Task: estimate the DFT (PBEsol) result for Sr3Mn2O8 in R-3m.
Answer: electron band mass 1.61 m0